Computed values

With PBEsol, we obtain for a (010)-oriented ordered Sn0.5Ge0.5O2 surface in P21/c (thickness t = 4.6 Å) a mean distance to the nearest neighbour of 1.881 Å, a distance between the film's outermost nuclei of 4.319 Å and a shortest distance between two atoms of 1.828 Å.
With PBE, we obtain for Au(Ni) in epsilon-FeSi-type NiSi (6.25% Au doping) a density of states within about 0.4 eV of the Fermi level of 0.392 states/eV per atom.
Calculations on V(S)^0 (site 3 of 5) in ordered W0.75Mo0.25S1.25Se0.75 in Cm (24 atoms per supercell, pure elements as reference) with r2SCAN+rVV10 (remark: doubtful: it includes the strain energy of another functional's geometry) yield a formation energy of 3.4 eV.
Calculations on a 2D form of Sn3SSe5 in Cm (1-layer slab) with PBE+D3(BJ) yield a cleavage energy of 0.4 J/m².